| formula | space group | method | result |
|---|---|---|---|
| tetragonal Sr₃PbS₄ | P4/mmm | PBEsol | directionally averaged hole effective mass (harmonic mean) 0.214 m₀; G_H 32.59 GPa; Young's modulus (Voigt–Reuss–Hill average) 81.65 GPa; C11 98.33 GPa; C12 48.75 GPa |
| monoclinic CdSn₂O₂I₂ | C2/m | r²SCAN+rVV10 | directionally averaged hole effective mass (harmonic mean) 0.811 m₀ |